* amorphous GaZnO_x (Ga/Zn = 5/1), Ga atom (bonded to 4 O at 1.83 to 1.86 Å) (the lower in coupling of 2 such), quenched sample no. 2, free of defects: r2SCAN meta-GGA (remark: such values missed their lab check; a learned potential made the glass) ⁷¹Ga quadrupolar coupling constant C_Q 9.5 MHz, electric field gradient asymmetry parameter 0.77
* a-InGaZnO₄ at a low density of 5.53 g/cm³, Ga atom (bonded to 4 O at 1.83 to 1.93 Å), quenched sample no. 5, free of defects: r2SCAN meta-GGA (remark: such values missed their lab check; a learned potential made the glass) ⁷¹Ga quadrupolar coupling constant C_Q 14.8 MHz, electric field gradient asymmetry parameter 0.53
* amorphous InGaO_x (In/Ga = 1/5), Ga atom (neighbours O at 1.89, 1.90, 1.93 and 2.20 Å; H at 1.55 Å; nearest metal Ga at 2.69 Å; 1.55 Å from the defect) at an O vacancy holding one H (charge -1; as H on metal; the missing O was bonded to 3 Ga; nearest metals Ga at 2.1 Å, Ga at 2.2 Å, Ga at 2.3 Å, Ga at 3.1 Å and Ga at 3.7 Å): HSE06 on r2SCAN geometries (remark: such values missed their lab check; a learned potential made the glass; metals trap two of the electrons, and in HSE06 such forms are almost never as stable as charge +1; includes a lasting rearrangement of the glass) ⁷¹Ga quadrupolar coupling constant C_Q -31.4 MHz, electric field gradient asymmetry parameter 0.51
* amorphous GaZnO_x (Ga/Zn = 2/1), Ga atom (bonded to 4 O; to 5 O without the defect; 2.99 Å from the defect) at an O vacancy holding two H (charge +2; as one H on metal and a hydroxyl; the missing O was bonded to 3 Ga; nearest metals Ga at 1.6 Å, Ga at 2.0 Å, Ga at 2.7 Å, Ga at 3.4 Å and Ga at 3.4 Å): HSE06 on r2SCAN geometries (remark: such values missed their lab check; a learned potential made the glass; includes a lasting rearrangement of the glass; the sign means little, as η is near 1) ⁷¹Ga quadrupolar coupling constant C_Q -16.3 MHz
* amorphous In-Ga-Zn-O (In:Ga:Zn = 1:2:1), Ga atom (bonded to 4 O; 2.61 Å from the defect) at interstitial H (charge -1; as a hydroxyl; nearest metals Ga at 2.5 Å, Ga at 2.6 Å, Ga at 2.6 Å, In at 2.7 Å and Ga at 3.4 Å): LAK on r2SCAN geometries (remark: such values missed their lab check; a learned potential made the glass; metals trap two of the electrons, and in HSE06 such forms are almost never as stable as charge +1; includes a lasting rearrangement of the glass) ⁷¹Ga quadrupolar coupling constant C_Q 20.8 MHz
* amorphous In-Ga-Zn-O (In:Ga:Zn = 1:3:2), Ga atom (bonded to 4 O at 1.81 to 1.90 Å) (the lower in coupling of 2 such), quenched sample no. 7, free of defects: r2SCAN with semicore states (remark: such values missed their lab check; a learned potential made the glass) ⁷¹Ga quadrupolar coupling constant C_Q 11.6 MHz
* amorphous In-Ga-Zn-O (In:Ga:Zn = 4:2:3), Ga atom (bonded to 4 O; 3.96 Å from the defect) at interstitial H (charge -1; as H on metal; nearest metals In at 1.9 Å, In at 2.1 Å, In at 3.0 Å, Zn at 3.3 Å and Ga at 3.6 Å): HSE06 on r2SCAN geometries (remark: such values missed their lab check; a learned potential made the glass; usually not the lowest form at this charge) ⁷¹Ga quadrupolar coupling constant C_Q -15.6 MHz
* amorphous InGaO_x (In/Ga = 1/1), Ga atom (bonded to 5 O; 3.58 Å from the defect) at an O vacancy holding one H (charge +1; as H on metal; the missing O was bonded to 1 In and 2 Ga; nearest metals Ga at 1.8 Å, Ga at 2.2 Å, In at 2.5 Å, Ga at 2.8 Å and In at 3.6 Å): HSE06 on r2SCAN geometries (remark: such values missed their lab check; a learned potential made the glass) ⁷¹Ga quadrupolar coupling constant C_Q 14.4 MHz
* amorphous In-Ga-Zn-O (In:Ga:Zn = 2:2:1), Ga atom (bonded to 4 O at 1.80 to 1.93 Å), quenched sample no. 4, free of defects: HSE06 on r2SCAN geometries (remark: such values missed their lab check; a learned potential made the glass) ⁷¹Ga quadrupolar coupling constant C_Q 25.2 MHz
* amorphous-phase Ga₂O₃, Ga atom (bonded to 4 O; 3.61 Å from the defect) at an O vacancy (charge 0; the missing O was bonded to 3 Ga; nearest metals Ga at 1.6 Å, Ga at 1.6 Å, Ga at 1.9 Å, Ga at 3.4 Å and Ga at 3.5 Å): HSE06 on r2SCAN geometries (remark: such values missed their lab check; a learned potential made the glass) ⁷¹Ga quadrupolar coupling constant C_Q 20.5 MHz
* amorphous In-Ga-Zn-O (In:Ga:Zn = 4:1:1), Ga atom (bonded to 4 O; 3.00 Å from the defect) at interstitial H (charge -1; as H on metal; nearest metals In at 1.8 Å, In at 2.0 Å, In at 2.9 Å, In at 3.0 Å and Ga at 3.0 Å): r2SCAN meta-GGA (remark: such values missed their lab check; a learned potential made the glass; usually not the lowest form at this charge) ⁷¹Ga quadrupolar coupling constant C_Q 16.9 MHz, electric field gradient asymmetry parameter 0.59
* amorphous In-Ga oxide (In:Ga = 1:2), Ga atom (bonded to 5 O; 3.77 Å from the defect) at an O vacancy holding one H (charge +1; as H on metal; the missing O was bonded to 4 Ga; nearest metals Ga at 1.8 Å, Ga at 2.0 Å, Ga at 2.2 Å, Ga at 2.2 Å and Ga at 3.3 Å): LAK on r2SCAN geometries (remark: such values missed their lab check; a learned potential made the glass) ⁷¹Ga quadrupolar coupling constant C_Q -14.3 MHz
* amorphous In-Ga-Zn-O (In:Ga:Zn = 3:1:2), Ga atom (bonded to 4 O at 1.82 to 1.87 Å) (the higher in coupling of 2 such), quenched sample no. 5, free of defects: HSE06 on r2SCAN geometries (remark: such values missed their lab check; a learned potential made the glass) ⁷¹Ga quadrupolar coupling constant C_Q 12.4 MHz
* amorphous In-Ga-Zn-O (In:Ga:Zn = 3:1:1), Ga atom (bonded to 4 O and 1 H; to 4 O without the defect; 1.84 Å from the defect) at interstitial H (charge -1; as H on metal; nearest metals In at 1.8 Å, Ga at 1.8 Å, In at 3.1 Å, Ga at 3.1 Å and In at 3.4 Å): HSE06 on r2SCAN geometries (remark: such values missed their lab check; a learned potential made the glass; usually not the lowest form at this charge) ⁷¹Ga quadrupolar coupling constant C_Q -11.6 MHz
* amorphous In-Ga-Zn oxide (In:Ga:Zn = 2:1:2), Ga atom (neighbours O at 1.85, 1.89 and 1.94 Å; H at 1.54 Å; nearest metal Ga at 2.99 Å; 1.54 Å from the defect) at an O vacancy holding one H (charge +1; as H on metal; the missing O was bonded to 1 In and 2 Ga; nearest metals Ga at 2.1 Å, Ga at 2.4 Å, In at 2.7 Å, Zn at 3.2 Å and Zn at 3.2 Å): LAK on r2SCAN geometries (remark: such values missed their lab check; a learned potential made the glass; the sign means little, as η is near 1) ⁷¹Ga quadrupolar coupling constant C_Q -26.0 MHz, electric field gradient asymmetry parameter 0.94
* amorphous In-Ga-Zn oxide (In:Ga:Zn = 2:1:1), Ga atom (bonded to 4 O; 3.55 Å from the defect) at an O vacancy holding one H (charge +1; as H on metal; the missing O was bonded to 2 In and 1 Ga; nearest metals In at 2.1 Å, In at 2.1 Å, Ga at 2.8 Å, Zn at 3.7 Å and Ga at 3.9 Å): LAK on r2SCAN geometries (remark: such values missed their lab check; a learned potential made the glass; includes a lasting rearrangement of the glass) ⁷¹Ga quadrupolar coupling constant C_Q 14.1 MHz